First-principles data

## amorphous InGaZnO4 of low density (5.24 g/cm³), metal with a share of the trapped electrons at an O vacancy holding one H (charge -1; with two electrons trapped on metals)
HSE06 ΔSCF on r2SCAN geometries results
remark: not checked against measurements; a learned potential made the glass; some sites may ionize in a larger cell; most sites are probably less stable than at charge +1
1σ width of the Ga 2p core-level shift (CLS) distribution for the 11 sites where that species is Ga: 0.28 eV
1σ width of the Zn 2p core-level shift (CLS) distribution for the 11 sites where that species is Zn: 0.36 eV

## the reaction CH3N* → CH2N* + H* on Si/Ti-terminated Ti5Si3(0001)
optB88-vdW//rev-vdW-DF2 results
remark: not checked against measurements; the program warned about an electronic state
reaction energy relative to isolated adsorbed species, without coadsorbate interactions: -0.64 eV

## MoP in P-6m2, #187, brittle cleavage parallel to the (11-20) crystallographic plane, WC-type, cleaved between atomic planes spaced 1.62 Å apart, both surfaces Mo/P-terminated
r2SCAN results
remark: not checked against measurements; r2SCAN probably overstates the clean faces' magnetism; may depend on the slab's thickness
relaxed work of separation W_sep in the 1×1 surface cell (both surfaces combined): 5.11 J m⁻²

## bare GaAs(110), reaction MeOH → OMe* + H* (dissociative adsorption), 1.35 nm² cell
r2SCAN+rVV10 results
transition-state interatomic distance of the H–As bond made in the reaction: 1.69 Å
transition-state interatomic distance of the O–Ga bond made in the reaction: 1.89 Å
transition-state interatomic distance of the H–O bond broken in the reaction: 1.47 Å
lower bound on the imaginary frequency of the transition state: 716 1/cm

## P substituting for Al at the coincidence interface of IrAl(110) with O-terminated α-quartz SiO2(0001), one solute atom per 1.27 nm², matched at 10:6 surface cells, rotated by 0°, SiO2 strained by 1.4% and -0.6%
RPBE results
remark: not checked against measurements; an idealized interface, with no sites tried inside the SiO2; the partner has distorted
min E_seg vs. substitutional solute in bulk IrAl (E_seg < 0: segregation favored): -2.46 eV

## a single Co adatom on Al(111) under 3% of biaxial compression
RPBE results
remark: the same calculation in r2SCAN+rVV10 missed its lab check on metal adatoms; the adatom is metastable, as it's lower once it enters or rearranges the surface; functionals disagree on its spin
adatom binding energy relative to the free atom (negative = bound): -3.016 eV

## Mg at the Ru(0001)/Si-terminated 3C-SiC(111) coincidence interface, 0.76 nm² of interface per solute atom, surface cell ratio 4:3, relative rotation 30°, residual SiC strain 1.4% / 1.4%
RPBE results
remark: the same calculation in r2SCAN missed its lab check; an idealized interface, with no sites tried inside the SiC; includes a transfer of charge that parted faces wouldn't have
change in ideal work of separation per segregant atom, Rice-Wang thermodynamic model, segregant on the SiC fracture surface (negative if embrittling): -0.81 eV

## amorphous SiO2 after drying, with 1.4 free OH/nm² and exposed, strained Si centers, C atom (bonded to 2 H, C and Al; one of 3 alike) of intact adsorbed AlEt3, surface coverage 0.69 nm⁻²
r2SCAN ΔSCF on r2SCAN+rVV10 geometries results
remark: its lab check passed, but had no case like this; one small patch, and a learned potential made the glass; the surface is metastable, as it has a lower form; at best metastable, as a reacted form is lower
EB(C 1s) (adsorbate-free surface E_vac = 0, calibrated to one experimental line): 288.23 eV

## dissociative electron attachment to ZrCl3(hexafluoroacetylacetonate) in the gas phase, giving ZrCl3 + the hexafluoroacetylacetonate anion, hfac: hexafluoroacetylacetonato
B2GP-PLYP-D3(BJ)//ωB97X-D3(BJ) results
remark: not checked against measurements
thermodynamic threshold energy at 0 K: 1.20 eV

## Mo(110)/w-Al0.67Sc0.33N(0001)/Mo(110) capacitor in short circuit, 8 cation planes thick, ordered alloy with zigzag chains of the rarer cation, bcc Mo strained to fit the film, single domain, with Si in place of all the outermost cations at its top interface, at the bottom electrode
RPBE on r2SCAN+rVV10 geometries results
remark: the same calculation in r2SCAN+rVV10 missed its lab check; an interface reacted; includes any change in the interface's bonding
switching-induced shift of the electron injection barrier (P away from minus toward the electrode): -0.30 eV

## substitutionally Sb-doped MgZnO2 (Pmc21, 6.25% of Mg sites, 1.3×10²¹ cm⁻³), ordered alloy, periodic neutral dopants, undoped r2SCAN lattice parameters, site sym. m, w/o SOC
HSE06 on r2SCAN geometries results
remark: not checked against measurements; another form is close in energy, and other methods may prefer it
band-unfolding weight on the Fermi surface: 65 %
Sb contribution to the band at the Fermi level: 16 %
host band weight on the substitution site before doping (at the Fermi surface): 0.6 %

## polar o-Hf0.5Zr0.5O2 co-doped on the cation sublattice with Al (12.5%) and Mo (6.25%), no applied stress, Hf13Zr13Al4Mo2O64 quasirandom supercell (one configuration), homogeneous reversal via polar-spacer layer interchange
r2SCAN+rVV10 results
mean anion displacement between the two polarization states, relative to the cations: 0.378 Å
effective anion charge averaged over the switching path: -1.94 e

## Si–N bond-breaking reaction between H2PO4⁻ and a cluster mimicking silicon nitride (Si(NH2)F2-N(SiH3)2) under aqueous conditions, 3 additional explicit H₂O, etchant at 1 mol L⁻¹, associative reaction path
ωB97M-V/SMD//B3LYP-D4 results
remark: this method missed its lab check; no saddle was found, so a constrained structure stands in for it
Gibbs free energy of the first transition state (Si-O bond formation) relative to the separated reactants at 25 °C: 30.0 kJ mol⁻¹

## bare buckled-dimer Si(100), p(2×2) cell, following nitrogen adsorption to 6.8 × 10¹⁴ cm⁻², reaction N(g) → N(surface), cell area 1.18 nm²
HSE06//r2SCAN+rVV10 results
remark: r2SCAN+rVV10 missed its lab check on metals; a rebuilt layer, which a real surface needn't reach
mean differential reaction energy over the range from zero to this coverage: -6.11 eV

## bare TiN film surface, (100) orientation, reaction WF5* → WF4* + F* (further dissociation; following WF6 → WF5* + F*; the grafted W is bonded to one N of the surface), surface supercell of 1.16 nm²
r2SCAN+rVV10 results
remark: not checked against measurements; its electronic state is in doubt
reaction energy: 0.53 eV
best-site reaction energy to the product, among the sites sampled: 0.38 eV

## bare monoclinic ZrO2(-111), surface O atom (bonded to 2 Zr, and to Ti of the adsorbate; 0.1 Å above the adsorbate-free surface's top heavy atom) beside intact adsorbed Ti(NMe2)4, coverage 0.75 per nm²
r2SCAN+rVV10 results
smallest bonded O–Zr distance: 2.09 Å
length of the longest oxygen–zirconium bond: 2.19 Å
interatomic distance of the O-Ti bond (substrate to adsorbate): 2.06 Å